Simulation summary

formula	space group	system	theory	remark	result
Cs₂CdSn₃Se₈	No. 19	Se-site N, site 4a at 0.02 0.11 0.74	DD-RSH-CAM	further charges may be stable	(-/0) charge transition level above the VBM 1.58 eV; (-/0) charge transition level below the CBM 1.02 eV
ordered Hf₀.₅Zr₀.₅O₂	No. 7	complex of Hf-site Sr and Zr-site Y, an ordered alloy	DFT (r2SCAN)	-	metastable (2-/-) charge transition level above the VBM 0.57 eV; metastable (3-/2-) charge transition level above the VBM 0.50 eV